Formula & Space group & Case & Theory & CBM effective mass [m_e] \\
\hline
GaAlN2 & Pmn21 & +1.5% biaxial strain in the (100) plane & PW91 & 0.25 \\